Formula & Space group & Method & Remark & Energy of mixing from Sc2AlN3 and Y2AlN3 in the Immm structure [meV/atom] \\
\hline
YSc$_3$Al$_2$N$_6$ & C2 & GGA-PBE & doubtful: the cell and its end members may not have kept one structure & 24.56 \\
YScAlN3 & C2/c & GGA-PBEsol & doubtful: the cell and its end members may not have kept one structure & 32.77 \\